Simulation summary

CaMn$_{8}$S$_{16}$ (space group P-3m1, trigonal)
functional: r2SCAN+rVV10
volume per atom: 19.3 Å3/atom

alpha-magnesium pyrovanadate, interstitial H
functional: HSE
(+/0) level relative to the valence band maximum: 2.47 eV
(+/0) level's depth below the conduction band minimum: 2.31 eV

zinc-blende gallium(III) arsenide, B incorporated on the Ga sublattice paired with N incorporated on the As sublattice
functional: HSE
remark: B_Ga–N_As(-2) has rearranged away from the named sites
association energy (positive = bound) for $\mathrm{B_{Ga}}^{0}$ + $\mathrm{N_{As}}^{0}$ + 2 e⁻ -> ($\mathrm{B_{Ga}}$-$\mathrm{N_{As}}$)$^{2-}$: 0.46 eV

Li3PS4 (space group Pmn21), (100) surface, ending in Li over S, from the bulk band edges
functional: HSE
ionization potential (IP): 5.99 eV